Simulation summary

compound	system	theory	remark	result
cyclo[CH2CHCHCHCHCH](ads) on Rh(100)	-	rev-vdW-DF2	-	net adsorbate charge (Bader partitioning of the electron density) -0.16 e; adsorption-induced work function shift Δφ for a surface area of 1.16 nm² per adsorbate -0.79 eV; largest harmonic frequency of the adsorbed species 3084 cm^-1
CH3CH2OH on Ru(0001) with 2.9 preadsorbed PF3 per nm²	1.02 nm² cell	rev-vdW-DF2	-	net adsorbate charge (Bader partitioning of the electron density) 0.08 e; change in work function due to adsorption -0.63 eV; largest harmonic frequency of the adsorbed species 3566 cm^-1
HCO adsorbed on Mo(321) already carrying 7.2 Cl adatoms per square nanometre	1.11 nm² cell	rev-vdW-DF2	-	net adsorbate charge (Bader partitioning of the electron density) -1.04 e; change in work function due to adsorption 0.09 eV; largest harmonic frequency of the adsorbed species 2954 cm^-1
Ta(NtBu)(NEt2)3 adsorbed on a free monolayer of WSe2	coverage 0.66 per nm², intact	r2SCAN+rVV10	-	Bader net charge on the adsorbed molecule or its fragments -0.02 e; adsorbate-induced shift of the vacuum level -0.23 eV
Al(CH3CH(CH2)CH3)3 adsorbed on Al/Sc-terminated Al3Sc(111) precovered with 2.0 Me-amd per nm²	2.03 nm² cell, Me-amd: N,N'-dimethylacetamidinate	rev-vdW-DF2	-	net adsorbate charge (Bader partitioning of the electron density) -0.46 e; change in work function due to adsorption -0.03 eV; largest harmonic frequency of the adsorbed species 3024 cm^-1
CH2C(O)CHC(CH)O adsorbed on Al/Ru-terminated RuAl(110)	-	rev-vdW-DF2	-	net adsorbate charge (Bader partitioning of the electron density) -1.99 e; adsorption-induced work function shift Δφ for a surface area of 1.01 nm² per adsorbate -0.15 eV; largest harmonic frequency of the adsorbed species 3107 cm^-1
SiH3(NMe2) adsorbed on bare tetragonal W2N(001), of the β-Mo2N type	coverage 0.68 per nm², intact	r2SCAN+rVV10	partly dissociated, with a bond stretched by over 18%; the surface is metastable, as it has a lower form; at best metastable, as a reacted form is lower in r2SCAN+rVV10	Bader net charge on the adsorbed molecule or its fragments -0.50 e; adsorbate-induced work function change -0.15 eV
NiCl on Al/Ni-terminated NiAl(110) with 7.5 preadsorbed CH3 per nm²	0.94 nm² cell	rev-vdW-DF2	the layer rearranges into a lower form than its reference; an adsorbed state may be short-lived	net adsorbate charge (Bader partitioning of the electron density) -0.74 e; change in work function due to adsorption -0.02 eV; largest harmonic frequency of the adsorbed species 348 cm^-1